Simulation summary

## orthorhombic PbNb2O6 [No. 60]
r2SCAN, harmonic results
lowest optical phonon at Γ (negative if imaginary) by r2SCAN: 43 cm⁻¹
highest phonon at Γ without the LO shift by r2SCAN: 860 cm⁻¹
lowest phonon among the waves that double the cell (negative if imaginary) by r2SCAN: 25 cm⁻¹
most imaginary phonon (negative, or 0 if there is none) by r2SCAN: 0 cm⁻¹
top of the phonon spectrum by r2SCAN: 871 cm⁻¹
mean phonon frequency by r2SCAN: 338 cm⁻¹

## cubic Sr3CaO4 [No. 221]
r2SCAN, harmonic results
lowest optical phonon at Γ (negative if imaginary) by r2SCAN: 87 cm⁻¹
highest phonon at Γ without the LO shift by r2SCAN: 348 cm⁻¹
lowest phonon among the waves that double the cell (negative if imaginary) by r2SCAN: 93 cm⁻¹
most imaginary phonon (negative, or 0 if there is none) by r2SCAN: 0 cm⁻¹
top of the phonon spectrum by r2SCAN: 494 cm⁻¹
mean phonon frequency by r2SCAN: 231 cm⁻¹